Simulation summary

At the B2GP-PLYP-D3(BJ)//ωB97X-D3(BJ) level, the gas-phase dissociation SiMe2(tBu) → SiMe2 + tBu (remark: not checked against measurements) shows a bond dissociation energy (BDE) at 0 K of 2.31 eV.
According to r2SCAN-D4//ωB97X-D3(BJ), cleavage of the AlH<sub>3</sub>–PH<sub>3</sub> bond in gas-phase AlH<sub>3</sub>(PH<sub>3</sub>) (remark: not checked against measurements) has a bond dissociation energy (BDE) at 0 K of 0.65 eV.
According to ωB97M-V//ωB97X-D3(BJ), the gas-phase dissociation BH3(NHMe2) → BH3 + HNMe2 (remark: not checked against measurements) has a bond dissociation energy (BDE) at 0 K of 1.49 eV.
According to ωB97M-V//ωB97X-D3(BJ), the gas-phase dissociation MoO2H → MoO2 + H (remark: not checked against measurements) has a bond dissociation energy (BDE) at 0 K of 3.03 eV.